Ca₂Au₃GaAl₄ in P-4m2, (001) facet, outermost layer Al, subsurface AuGa by r2SCAN => work function Φ 3.91 eV
LaCu₂Ge₂ in I4/mmm, (001) facet, outermost layer La, subsurface Ge by r2SCAN => work function Φ 2.08 eV
Tm₂Ni₂Sn in P4/mbm, (110) facet, outermost layer Tm, subsurface 2 Sn by r2SCAN => work function Φ 3.44 eV
Zr₆NiAs₂ in P-62m, (11-20) facet, outermost layer Zr, subsurface 2 Zr by r2SCAN => work function Φ 3.80 eV